orthorhombic Nb3C (space group Immm, No. 71) by r2SCAN meta-GGA → magnetization M 0.0 Bohr magnetons per atom
tetragonal Ba3TiO5 (space group I4/mcm, No. 140) by r2SCAN0 → high-frequency dielectric constant 3.57, lowest Γ-point optical vibrational wavenumber -58 cm⁻¹, wavenumber of the highest vibrational mode at the Brillouin zone center with TO–LO splitting 827 cm⁻¹